DFT results

[rVV10] Ba₂ZnO₃ (space group C2/c, No. 15), Na incorporated on the Ba sublattice (Na(Ba)) (site 2 of 2), 1/8 substitution: net μ_spin per cell = 0.967 Bohr magnetons, maximum atom-resolved spin moment = 0.113 Bohr magnetons
[HSE06 hybrid DFT] Al₅PSb₄ (space group R3m, No. 160), Pb incorporated on the Al sublattice (Pb(Al)) (site 1 of 5), 1/20 substitution (remark: doubtful): net μ_spin per cell = 0.500 Bohr magnetons, maximum atom-resolved spin moment = 0.074 Bohr magnetons